Formula & Space group & Case & Functional & Remark & Result \\
\hline
Cu(100), with half a layer of Cl in fourfold hollows (c(2×2)) & - & surface Cl atom (bonded to 4 Cu; level with the surface's top heavy atom; one of 8 alike) & r2SCAN ΔSCF on r2SCAN+rVV10 geometries & - & Cl 2p3/2 core-level binding energy relative to EF (calibrated against one experimental peak) 198.42 eV \\
adsorbed titanium cluster of 4 atoms on single-layer WS2 & - & lowest form found, unreacted with the surface & r2SCAN+rVV10 & this method missed its lab check; rests on an intact structure that is metastable against reacting with the surface & energy to remove one atom from the cluster as an isolated adatom 1.11 eV; dissociation energy into adsorbed 2-atom and 2-atom clusters 2.68 eV \\
loss of one I atom from adsorbed SiH2I to the Ni/Si-terminated NiSi(111) surface, leaving SiH2* and I* & - & - & r2SCAN+rVV10//rev-vdW-DF2 & the same calculation in rev-vdW-DF2 missed its lab check & activation barrier relative to the adsorbed reactant 0.15 eV \\
monoclinic ZrO2 & P2_1/c, No. 14 & F_i center, net spin 2 μB at charge +1 and 1 μB at charge 0, in a metastable form at charge 0 & HSE06 & the same atoms are lower as another defect; such values missed their lab check & effective harmonic phonon energy of the q = +1 potential energy curve in the +1/0 configuration coordinate diagram 33 meV; E_rel (q = 0, from the q = +1 geometry) 1.54 eV; SHR in charge state 0, from the geometry of charge state +1 40; effective harmonic phonon energy of the q = 0 potential energy curve in the +1/0 configuration coordinate diagram 35 meV; FWHM at 0 K of the luminescence from electron capture by a centre of charge +1 0.57 eV \\
loss of H⁻ from CrO2H2 on gas-phase electron attachment to leave neutral CrO2H & - & - & CCSD(T)//ωB97X-D3(BJ) & not checked against measurements; some of this molecule's thresholds have a large triples correction & Eth (thermochemical, 0 K) 1.69 eV \\
aqueous Si-F bond hydrolysis in the halogen-etched Si model cluster SiH2(SiH3)-F & - & 3 further explicit waters, in pure water, associative path & ωB97M-V/C-PCM//B3LYP-D4 & this method missed its lab check; the change with temperature is unreliable & log10(k_Eyring/s⁻¹) per bond at 80 °C in pure water 0.3; log10(k_Eyring/s⁻¹) per bond at 160 °C in pure water 1.2 \\
gas-phase dissociative electron attachment e⁻ + Hf(EtCp)(NMe2) → Hf(NMe2) + EtCp⁻ & - & - & r2SCAN-D4//ωB97X-D3(BJ) & not checked against measurements & Eth (thermochemical, 0 K) 2.52 eV \\
ordered Hf0.5Zr0.5O2 & Pc, No. 7 & nearest-neighbor F_O–H_i pair, polar orthorhombic phase, Hf and Zr in alternate (001) planes, charge -1, spin 1/2, on the O site with 1 Hf and 2 Zr at a mean 2.11 Å, about C1 symmetry, nucleus: O with 2 Hf at 2.04 to 2.08 Å, 1 Zr at 2.17 Å and 1 H at 2.32 Å, 3.38 Å from the atom with the most spin & PBEsol on HSE06 geometries & this charge is never the stable one & isotropic ¹⁷O hyperfine constant A_iso -12.0 MHz; electron–nuclear dipolar coupling constant T for ¹⁷O (A∥ = A_iso + 2T) -4.17 MHz; eQV_zz/h at the ¹⁷O nucleus 1.68 MHz; net spin within the atom's Voronoi cell 0.048 electrons \\
the gas-phase reaction Zr(N(CH3)2)3Cp → Zr(N(CH3)2)2Cp + N(CH3)2 & - & - & PBE0-D3(BJ) & not checked against measurements & ΔHr(T = 298 K) 331.9 kJ mol⁻¹; ΔS_reaction (T = 298 K, P = 1 bar) 197 J/(mol K) \\
gas-phase reaction [BaCl2]2 → 2 BaCl2 & - & - & a collision-limit estimate on CCSD(T)//PBE0-D3(BJ) & not checked against measurements & upper bound on log10(k∞/s⁻¹) at 200 °C -7.3; upper bound on log10(k∞/s⁻¹) at 300 °C -2.7; upper bound on log10(k∞/s⁻¹) at 400 °C 0.4 \\
gas-phase dissociative electron attachment e⁻ + RhCp(OH2) → Rh(OH2)⁻ (as loosely held pieces) + Cp & - & - & B2GP-PLYP-D3(BJ)//ωB97X-D3(BJ) & not checked against measurements & Eth (thermochemical, 0 K) 2.43 eV \\
In-Ga-Zn oxide (amorphous, 1:1:4 metal atomic ratio) & - & Zn atom (bonded to 3 O; to 4 O without the defect; 1.73 Å from the defect) at an O vacancy (charge 0; the missing O was bonded to 1 Ga and 2 Zn; nearest metals Ga at 1.5 Å, Zn at 1.7 Å, Zn at 1.7 Å, Zn at 3.4 Å and Zn at 3.4 Å) & r2SCAN & such values missed their lab check; a learned potential made the glass & ⁶⁷Zn C_Q 13.8 MHz; η (EFG) 0.50 \\
F dopant at the O site of amorphous In-Zn-O with cation ratio In:Zn = 1:1 & - & - & HSE06 (relaxed in HSE06) & a learned potential made the glass; not checked against measurements; some sites trap no further electrons; some of its traps are shallow in r2SCAN, and may ionise in a larger cell & σ of ε(+1/-1) over sites 0.58 eV \\
one arsenic atom replacing silicon 2.1 Å into CsCl-type RuSi from the (110) facet terminated by ruthenium and silicon & - & - & BEEF-vdW on rescaled rev-vdW-DF2 geometries & the same calculation in rev-vdW-DF2 missed its lab check on pure metals & formation energy of substitutional As at the Si site relative to AsH3(g) − 3/2 H2(g) and Si(s) 0.78 eV; solute segregation energy (zero at the corresponding site 4.2 Å deep, negative where this site is more stable) 0.03 eV \\
bcc Mo(110)/TaN(111)/bcc Mo(110) junction with 11 atomic layers of Ta-terminated rock-salt TaN & - & listed from the bottom up, matched at 6:5:6 surface cells, strained by up to 0.9%, each crystal's close-packed rows turned from the last one's by 19° then 19° & PBEsol & the same calculation in r2SCAN missed its lab check; an idealized interface & work of adhesion per unit area of the upper Mo to the TaN 5.42 J/m² \\
Ge(100)-(2×1)-H phase with all dimers doubly occupied as H–Ge–Ge–H & - & band of the Ge-Si stretch of Si bonded to three C and Ge (mixed with the motion of the slab's own bonds; one mode per cell) at the reacting site after the step Ge-H* + SiMe3(NMe2) → Ge-SiMe3* + HNMe2, 1.3 nm² cell & r2SCAN+rVV10 & the product may have lower forms & avg. bond length (stretching bonds) 2.398 Å; Cartesian IFC between the bonded atoms in the bond direction 7.9 eV/Å²; assigned motion's contribution to the vibrational band 65 % \\
clean (110) facet of Mo & - & reaction Ru(EtCp)2 → C14H17Ru* + H* (by C-H scission; Ru(EtCp)2 = bis(ethylcyclopentadienyl)ruthenium) at a full inhibitor layer of acetylacetone (enol) (bound by Hacac → C5H7O2* + ½ H2; 3.3 per nm²), less one molecule per cell,, 1.54 nm² cell, gas at 10 Pa & transition-state theory on rev-vdW-DF2//r2SCAN+rVV10 & not checked against measurements; an unconfirmed saddle; assumes that the H is carried off; with estimated vibrations & log10(net TOF / s⁻¹) at 150 °C, without competing reactions -10.2; log10(net TOF / s⁻¹) at 250 °C, without competing reactions -8.6; log10(net TOF / s⁻¹) at 350 °C, without competing reactions -7.4 \\
gaseous AlCl3(NCMe)⁻ & - & doublet, anion of: (acetonitrile)trichloroaluminium & ωB97X-D3(BJ) & - & zero-point energy EZP 1.368 eV \\
gas-phase reaction MgCp(tBu) → MgCp + tBu & - & - & PBE0-D3(BJ) & - & initial-state Mg-C bond length for the ligand that is lost 2.115 Å; cumulative Wiberg-Mayer bond order of the leaving ligand to the remaining fragment 0.54; reciprocal of the compliance constant of the bond that breaks 143 N/m; Bader fragment charge of the leaving ligand before dissociation -0.74 e; electronic dissociation energy to unrelaxed fragments 238 kJ mol⁻¹ \\
β-Si3N4 & P63/m & Sb on Si's site, net spin 0 μB at charge +1 and 1 μB at charge 0 & HISS & one charge is never the lowest (negative U); such values missed their lab check & FWHM at 0 K of the luminescence from electron capture by a centre of charge +1 0.55 eV; full width at half maximum of the emission band at 0 K for hole capture at charge 0 0.63 eV \\
Ti2N & P42/mnm & Ag migration by the vacancy mechanism, on Ti's site, paired with a vacancy of Ti, rich limits set by the pure elements or spontaneous vacancies, ignoring other compounds & RPBE on r2SCAN geometries & the same calculation in r2SCAN missed its lab check; diffusion in real samples may be far faster & diffusion activation energy at the equilibrium vacancy concentration under Ti-rich conditions 5.05 eV; diffusion activation energy at the equilibrium vacancy concentration under N-rich conditions 3.28 eV \\
NF3 adsorbed on bare CoSi2(111), ending in a Si-Co-Si trilayer & - & coverage 0.91 per nm², reacted: split into N (on Co and Si) and 3 × F (on Si), 3 F-N bonds opened & rev-vdW-DF2 & not checked against measurements; other products may be lower & ΔE_ads, reactive, from the gas phase (exothermic < 0) -10.27 eV \\
clean (10-10) facet of GaN & - & etch step COF2(g) → COF (on 1 Ga and 1 N) + F (on 1 Ga) (COF2 breaking its C-F bond), 0.99 nm² cell & HSE06-D3(BJ)//r2SCAN+rVV10 & not checked against measurements; a barrierless path may exist; the path starts from an adduct; the saddle covers only a later part of the step; the saddle covers only part of the step & activation energy of the reverse reaction 2.01 eV \\
titanium nitride (TiN) & Fm-3m, No. 225 & (375) face, unreconstructed, vicinal to N-ended (111), second lowest-energy edge termination in PBEsol at midway chemical potentials, whose least coordinated atom is N with 2 neighbours, stoichiometric & LDA on rescaled PBEsol geometries & not checked against measurements; may include a rearrangement that the flat terrace's cell can't make & surface energy per unit area (chemical potentials midway between the pure elements' limits) 4.4 J/m² \\